First-principles data

C (Fd-3m) by r2SCAN -> static dielectric constant κ 6 [measured: static permittivity 5.6 (diamond, 293 K)]
Mo2BC (Cmcm) by optB88-vdW -> longitudinal acoustic velocity (vL) 8.05 km s⁻¹, transverse sound velocity 4.58 km s⁻¹, T_Debye 690 K [measured: Debye temperature 529 K (complex orthorhombic, calorimetric, nominal composition)]